First-principles data

Crystal, Space group, Theory, Remark, Maximum local magnetic moment [Bohr magnetons], Magnetic polarization J [T], FM stabilisation energy against the most favourable competing order [meV per magnetic atom]
CoC5H5O4NS·3H2O, P21, r²SCAN+rVV10, the magnetic order is undecided, 2.56, 0.15, -1
NaCe(SO4)2·H2O, P32, r²SCAN+U, the magnetic order is undecided, 0.95, 0.06, 0.0
TiV3O9, C2/m, HSE06, the magnetic order is undecided, 0.74, 0.07, 0.0
Y3NiAlTe7, P63, r2SCAN, -, 1.20, 0.00, -36